Calculated properties

HSE06 gives the Zn_Fe defect (site 2 of 3) in Co3Fe6Ni2Pt (space group P4/mmm, no. 123) (dopant: Zn, 16.7%) a density of electronic states g(E) within roughly 0.4 eV on either side of the Fermi level of 0.303 states/eV per atom, a spin polarization around the Fermi energy of -28.33 %, a total magnetization of the cell of 23.26 μ_B and a maximum local spin moment of 3.496 μ_B.
LDA predicts that a neutral H vacancy (5-fold site) in CsKPdH2 (space group I4mm) (25-atom cell, from the pure elements) (remark: doubtful: it includes the strain energy of another functional's geometry) has an E_form of 1.7 eV.
PET-OMat-S (machine-learned potential) gives Ti2NbSn (space group Ama2) a volume of 18 Å³/atom.
LDA gives the Al_Pb defect in Pb3SbZr5 (space group P63/mcm, no. 193) (sublattice concentration 1/12) (remark: doubtful: it includes the strain energy of another functional's geometry) an energy of substitution of 0.2 eV.
PBEsol gives AuInMg (space group F-43m, no. 216) a bulk modulus B of 73 GPa.
HSE12s predicts that a (11-20) slab of LaO2Y (space group R-3m, no. 166) (film thickness 13.4 Å) (remark: doubtful: it includes the strain energy of another functional's geometry) has a γ_surf of 0.9 J m-2.
HSEsol predicts that AgAuCl4Cs2F2 (space group Fmmm, no. 69) has a conduction-band effective mass of 1.13 mₑ.
r2SCAN gives the Se_Pb^{0} defect (site 3 of 4) in Pb7Se6Te (space group R-3m, no. 166) (supercell size: 42 atoms) a total magnetization of the cell of 2 μ_B and a maximum local spin moment of 0.592 μ_B.
HSE06 gives the Cd_In defect in In2Ir2Sr (space group I4/mmm, no. 139) (sublattice concentration 1/10) a density of electronic states g(E) within roughly 0.4 eV on either side of the Fermi level of 0.383 states/eV per atom.
LDA gives MgNiSc (space group Cmcm, no. 63) (remark: doubtful: it includes the strain energy of another functional's geometry) an enthalpy of formation of -0.3 eV/atom.
MACE-MPA-0 (machine-learned potential) predicts that FeMnNi7Pt2 (space group Cm, no. 8) has a bulk modulus B of 198 GPa.
r2SCAN gives KLi2LuSb2 (space group P-3m1, no. 164) a calculated direct gap E_g,dir of 1.437 eV.
rVV10 gives a two-dimensional structure of SSe3Zr2 (space group Pmn21, no. 31) (2L) an energy of cleavage of 0.4 J m-2.
r2SCAN predicts that CdS3Se2Zn4 (space group I-4m2, no. 119) has a hole eff. mass (directional harmonic avg.) of 0.389 mₑ.
HSE06 gives As substituting for P (4-fold site) in MgP4 (space group P-1) (1 in 24) (remark: doubtful: the cell isn't fully relaxed) a calculated widest DOS gap near the Fermi level E_F of 1.143 eV and a calculated gap between the highest occupied and lowest unoccupied levels of 1.143 eV.
HSE06 predicts that the Pt_i^{0} defect in AgPtSr4 (space group P4/mmm, no. 123) (supercell size: 24 atoms) has a density of electronic states g(E) within roughly 0.4 eV on either side of the Fermi level of 0.460 states/eV per atom.